r2SCAN+rVV10 gives Ba₃SnSe₃Cl₂ (P6₃/mcm, No. 193) a mass density of 5.27 g/cc, a decomposition energy ΔE_d (compound minus competing phases) of 63 meV per atom and a cohesive energy of 4.45 eV per atom.

r2SCAN+rVV10 predicts that PbThF₆ (Pmc2₁, No. 26) has a mass density of 8.41 g/cc and a cohesive energy of 5.64 eV per atom.

In experiments on LaOCl (P4/nmm), the density is 5.41 g/cm³ (PbFCl type, X-ray density from lattice constants, X-ray diffraction). r²SCAN predicts that tetragonal LaOCl (P4/nmm) has a mass density of 5.36 g/cc, a decomposition energy ΔE_d (compound minus competing phases) of -223 meV per atom and a cohesive energy of 6.20 eV per atom.

r²SCAN predicts that LaCu₃Al₄O₁₂ (Im3̄, No. 204) has a mass density of 5.65 g/cc and a cohesive energy of 5.57 eV per atom.

HSE gives LiNi3O4 (I4122) a mass density of 5.87 g/cc.

r²SCAN predicts that Sc₂NiAl₄Si₃ (P3̄m1, No. 164) has a mass density of 3.17 g/cc, a cohesive energy of 4.55 eV per atom and a density of states at the Fermi level of 0.31 per eV per atom.

GGA-PBE gives Cs2CdI4 (P21/m) a mass density of 3.87 g/cc, a decomposition energy ΔE_d (compound minus competing phases) of -14 meV per atom and a cohesive energy of 2.26 eV per atom.

r²SCAN predicts that ScPt₂Zn (Fm3̄m, No. 225) has a mass density of 13.11 g/cc, a cohesive energy of 5.20 eV per atom and a density of states at the Fermi level of 0.45 per eV per atom.

r2SCAN+U predicts that Sr₂TiVO₆ (P4/mbm, No. 127) has a mass density of 5.23 g/cc and a decomposition energy ΔE_d (compound minus competing phases) of 3 meV per atom.

r2SCAN+rVV10 gives CsK₂Au₃Sb₂ (R3̄m, No. 166) a mass density of 6.98 g/cc, a decomposition energy ΔE_d (compound minus competing phases) of -18 meV per atom and a cohesive energy of 3.00 eV per atom.

r²SCAN predicts that RbPd2H2 (I4/mmm) has a mass density of 5.86 g/cc, a cohesive energy of 2.93 eV per atom and a density of states at the Fermi level of 0.162 per eV per atom.

GGA-PBE gives TmMg₃ (R3̄m, No. 166) a mass density of 4.05 g/cc, a decomposition energy ΔE_d (compound minus competing phases) of 12 meV per atom and a density of states at the Fermi level of 1.00 per eV per atom.